DFT results

rhombohedral NiZrO3 (No. 148) / DFT-PBEsol / formation enthalpy -2.26 eV per atom
trigonal NbW2Mo3C6 (No. 156) / DFT-PBE / formation enthalpy -0.20 eV per atom
monoclinic ordered In0.5Ga0.5As (No. 8) / PBE+D3 / formation enthalpy -0.29 eV per atom
monoclinic Li2V4O11 (No. 12) / WC (remark: doubtful: it includes the strain energy of another functional's geometry) / formation enthalpy -2.33 eV per atom
hexagonal YRu3SnSi (No. 187) / PET-OMat-S (machine-learned potential) / formation enthalpy -0.32 eV per atom
RbFe4O5F (C2/m) / PBE+U / formation enthalpy -1.50 eV per atom
monoclinic Hg4TeSSe2 (No. 6) / DFT-PBEsol / formation enthalpy -0.15 eV per atom
monoclinic MgZnAs2O7 (No. 5), ordered, space group C2, 33% unlike pairs / SevenNet-0+D3(BJ) (machine-learned potential) / formation enthalpy -1.64 eV per atom